Calculated properties

Compound & Symmetry & Method & Remark & Magnetic moment [μ_B/atom] \\
\hline
CsPt2Se2 & R-3m & HSEsol & - & 0.00 \\
beryllium manganese oxide Be$_2$MnO$_3$ & Aea2 & r2SCAN+U & - & 0.00 \\
potassium uranium oxide KU$_2$O$_6$ & P4/nmm & r2SCAN & the magnetic order is undecided & 0.00 \\
Cs6BiSb & P-6 & PBE & - & 0.00 \\
CrAsTe & Pmn21 & PBE & - & 0.99 \\
Mg3TiCu2 & P4/nmm & r2SCAN & - & 0.00 \\
intermetallic MoOs & Pm-3m & r2SCAN & - & 0.00 \\
cesium cobalt palladium selenide Cs$_2$CoPd$_2$Se$_4$ & Fmmm & r2SCAN+rVV10 & - & 0.00 \\
thallium strontium chromium oxide Tl$_2$SrCr$_2$O$_8$ & R-3m & r2SCAN & - & 0.00 \\
Cs$_3$FeCl$_2$F$_4$ & P4/mmm & r2SCAN & - & 0.00 \\
LaAuAs2 & P4/nmm & r2SCAN & - & 0.00 \\
sodium mercury fluoride Na$_2$HgF$_6$ & P-1 & r2SCAN & - & 0.00 \\
NbAl4 & P4/nmm & r2SCAN & - & 0.00 \\
Tl2Cd2Te3 & Imm2 & r2SCAN & - & 0.00 \\
bismuth beryllium oxide Bi$_4$Be$_3$O$_3$ & P321 & r2SCAN+rVV10 & - & 0.00 \\
Rb$_2$HgSiS$_4$ & I-42m & r2SCAN & - & 0.00 \\
Li$_2$FeSiO$_4$ & I2$_1$2$_1$2$_1$ & r2SCAN+U & - & 0.00 \\
Th6CuGe2 & I4/mcm & r2SCAN & - & 0.00 \\
dysprosium iridium aluminum silicide Dy$_3$IrAl$_3$Si$_2$ & P-62m & PBE & 4f moments left out & 0.00 \\
HfMoIr6 & Fm-3m & r2SCAN & - & 0.00 \\
sodium zinc arsenide NaZnAs & P6$_3$/mmc & r2SCAN+rVV10 & - & 0.00 \\
rubidium gold selenide RbAuSe$_2$ & Pmmm & HSEsol & - & 0.00 \\
lithium barium niobium oxide LiBaNbO$_4$ & I-4 & PBE & - & 0.00 \\
CsYHgSe3 & Cmcm & r2SCAN & - & 0.00 \\